Simulation summary

tetragonal Cu₂GaBSe₄ (I4̄, #82); perturbation theory (r²SCAN); high-frequency dielectric constant ε_∞ used in the AMSET calculation 9.0
orthorhombic ordered Mg₀.₅Cd₀.₅Se (Pna2₁, #33), temperature: 900, bands: hse06, carriers: electrons, doping: 19; perturbation theory (r²SCAN); high-frequency dielectric constant ε_∞ used in the AMSET calculation 5.1
rhombohedral InGeSe (R3̄m, #166), temperature: 600, bands: hse06, carriers: holes, doping: 19; perturbation theory (r²SCAN); high-frequency dielectric constant ε_∞ used in the AMSET calculation 9.1
monoclinic AsSe₂ (P2₁, #4); perturbation theory (r²SCAN); high-frequency dielectric constant ε_∞ used in the AMSET calculation 10.2
Cu2GaBS4 (I-4), temperature: 600, bands: hse06, carriers: holes, doping: 19; perturbation theory (r²SCAN); high-frequency dielectric constant ε_∞ used in the AMSET calculation 7.5
monoclinic BaGa₄O₇ (C2/c, #15); perturbation theory (r²SCAN); high-frequency dielectric constant ε_∞ used in the AMSET calculation 3.2
monoclinic InSb₃Se₆ (P2₁/m, #11); perturbation theory (r²SCAN); high-frequency dielectric constant ε_∞ used in the AMSET calculation 12.7
orthorhombic ordered CdTe₀.₂₅S₀.₇₅ (Pmn2₁, #31); perturbation theory (r²SCAN); high-frequency dielectric constant ε_∞ used in the AMSET calculation 6.0
monoclinic NaMgBO₃ (C2/c, #15); perturbation theory (r²SCAN); high-frequency dielectric constant ε_∞ used in the AMSET calculation 2.6
cubic ordered Mg₀.₇₅Cd₀.₂₅S (P4̄3m, #215); perturbation theory (r²SCAN); high-frequency dielectric constant ε_∞ used in the AMSET calculation 4.1
tetragonal Ag₂MgGeTe₄ (I4̄, #82), temperature: 600, bands: hse06, carriers: electrons, doping: 19; perturbation theory (r²SCAN); high-frequency dielectric constant ε_∞ used in the AMSET calculation 9.9
tetragonal SrZnPF (P4/nmm, #129); perturbation theory (r²SCAN); high-frequency dielectric constant ε_∞ used in the AMSET calculation 6.2